{"compound": "lateral Zr transport along the coincidence interface of the (111) face of Cu with the Si-terminated (111) face of 3C-SiC", "system": "13:9 coincidence cell, rotation angle 13.9°, SiC strained by -1.4% and -1.4%", "method": "r²SCAN", "remark": "this method missed its lab check; an idealized interface; may depend on the cell's width", "relative energy of the substitutional Zr–vacancy pair on Cu sites, referenced to the most stable Zr state there [eV]": 0.59}